Simulation summary

mullite-type Bi₂Al₄O₉, point defect Ge_{O} (site 3 of 4), 1 in every 18 substituted by r2SCAN => lattice parameter a 8.256 Å, b 8.077 Å, unit-cell edge length c 5.792 Å, mean dopant–neighbour distance over the 3 closest atoms 2.553 Å, relative variation of the volume per atom 7.726 %
Al7P4As3 [P1], neutral P vacancy (site 2 of 2), 28-atom cell by revM06 => theoretical highest occupied to lowest unoccupied eigenvalue gap 1.554 eV, net spin magnetization integrated over the cell 1 μB, max. atomic spin moment m_s 0.068 μB